Simulation summary

Formula, Case, Method, Remark, Result
pristine (0001) facet of β-phase Si₃N₄, "N atom (bonded to 2 C and W, and to Si of the surface; one of 2 alike) of intact adsorbed W(NtBu)2(NMe2)2, θ = 0.67 nm⁻²", PBEsol ΔSCF on r²SCAN+rVV10 geometries, "not checked against measurements; the surface is metastable, as it has a lower form; partly dissociated, with a bond stretched by over 18%", core-level nitrogen 1s binding-energy shift relative to N bonded to 2 C and W in gaseous W(NtBu)2(NMe2)2 1.45 eV
fully strained Al₀.₂₅Ga₀.₇₅N epilayer on GaN(0001), N atom (bonded to 4 Ga at 1.92 to 1.97 Å; 3.2 Å from the defect's centre; 6.1 Å into the GaN from the interface at the N face (000-1) of GaN) at an N vacancy (charge -1; 6.2 Å into the GaN from the interface at the N face (000-1) of GaN) in a stack, r²SCAN ΔSCF on HSE06 geometries, atoms' shifts narrowly missed their lab check; one small model of the interface; the alloy is an ordered stand-in, N 1s core-level shift (CLS) from the mean binding energy inside the GaN in the absence of the defect -0.60 eV
non-crystalline HfO₂ carrying 6.7 OH per nm² of surface, "N atom (in C4H12HfN2; bonded to 2 C and Hf) of the adsorbed product of the step O-H* + O-Hf(NMe2)3* → (O)2Hf(NMe2)2* + HNMe2 (earlier: Hf(NMe2)4 binds at O-H and loses NMe2 as HNMe2), θ = 0.84 nm⁻²", HSE06 ΔSCF on r²SCAN+rVV10 geometries, "not checked against measurements; one small patch, and a learned potential made the glass; the product may have lower forms", "N 1s XPS peak shift in binding energy, with N bonded to 2 C and one Hf in vapor-phase Hf(NMe2)4 set to zero -0.92 eV"
amorphous InGaZnO4 with 6.9 OH per nm², "N atom (in C12H33N4Zr; bonded to 2 C and Zr, and to Ga of the surface) of reacted Zr(NEtMe)4 (turned into C12H33N4Zr (with H from the slab, on Ga and O)), coverage 0.43 per nm²", HSE06 ΔSCF on r²SCAN+rVV10 geometries, "not checked against measurements; one small patch, and a learned potential made the glass; the surface is metastable, as it has a lower form; other products may be lower", N 1s photoemission binding-energy shift ΔEb from the N site bonded to 2 C and Zr in an isolated TEMAZr molecule 0.44 eV